DFT results

r2SCAN meta-GGA run on CRe₂SiTb [No. 63] finished: Re-site Vzz = 15.9 ×10²¹ V/m², EFG asymmetry parameter η at the Re site = 0.70, absolute value of eQV_zz/h at the rhenium nucleus = 745 MHz, Re NQR frequency ν_NQR (highest line) = 207 MHz, Si-site Vzz = 1.75 ×10²¹ V/m², EFG asymmetry parameter η at the Si site = 0.40